Computed values

- AgSbSe2S in Cmc21: DFT-PBEsol atomic volume 23.1 Å3/atom
- ordered PbS0.25Se0.5Te0.25 in No. 160, under 2 GPa: SevenNet-0 (machine-learned potential) atomic volume 29.3 Å3/atom
- HfPS in P4/nmm: DFT-r2SCAN intrinsic resistivity at 300 K 33.3 micro-ohm cm
- Ti4AsPS4 in No. 10: r²SCAN+rVV10 near-Fermi-level density of states (DOS, window half-width ≈ 0.4 eV) 0.522 states/eV per atom